## NiPt5Co2 in I4/mmm
vdW-DF-cx results
remark: doubtful: it includes the strain energy of another functional's geometry
ΔH_mix relative to Ni3Co (Pm-3m) and Pt3Co (Pm-3m): -12.27 meV per atom